Within r2SCAN with HSE06 band edges, the O self-interstitial in Sm(IO3)3 (samarium(III) iodate) [P2_1/c, no. 14] (in equilibrium with the host's decomposition products) (remark: further charges may be stable) is found to have a defect formation energy at mid-gap of 1.68 eV.
Within r²SCAN, the (010) facet of BaCoS2 (barium cobalt sulfide) [P-1, no. 2] (S-terminated, with Ba beneath) is found to have a computed surface electronic gap of 0.40 eV.